First-principles data

monoclinic HfO2 in P21/c, Se on O's site, charge -1, spin 1/2, on the O site with 3 Hf at a mean 2.08 Å, about C1 symmetry, nucleus: Hf with 6 O at 2.13 to 2.25 Å and 1 Se at 2.47 Å, with the most spin by hybrid DFT (HSE06) -> Voronoi atomic spin population ρ 0.342 electrons, PAW-sphere s spin population of the atom 0.002 electrons, p-orbital spin population in the atom's PAW sphere 0.003 electrons, d-orbital spin population in the atom's PAW sphere 0.308 electrons
4H-SiC in P6₃mc, Si-site Sc complexed with Si-site vanadium, 4H polytype, charge +1, spin 1/2, on the quasi-cubic site of Si and the quasi-cubic site of Si, about C1 symmetry, nucleus: Si with 4 C at 1.86 to 1.88 Å, 1.86 Å from the atom with the most spin, mean of 2 alike by PBEsol on HSE06 geometries -> Voronoi atomic spin population ρ 0.007 electrons